Simulation summary

With SOGGA, we obtain for a neutral Ge vacancy (site 2 of 3) in La2PdCu3Ge4 (space group P-4m2) (30-atom cell, from the pure elements) (remark: doubtful: it includes the strain energy of another functional's geometry) a formation energy of 1.78 eV.